{"compound": "(1 0 0) RbGaF4 surface", "space_group": "I-4m2", "system": "14.8 Å film", "method": "PET-MAD-S 1.6 (machine-learned potential)", "surface energy [J/m2]": 0.09}
{"compound": "Al6As2PSb3", "space_group": "P31m", "method": "DFT (PBEsol)", "bulk modulus [GPa]": 62}
{"compound": "PtCu4", "space_group": "R-3m", "system": "(10-11) surface, 6.8 Å film", "method": "MEAM (force field)", "surface energy [J/m2]": 1.43}
{"compound": "Sc2InGaN4", "space_group": "P21/m", "system": "cadmium substituting for gallium, 1 in 4", "method": "DFT (PBEsol)", "substitution energy [eV]": 2.48}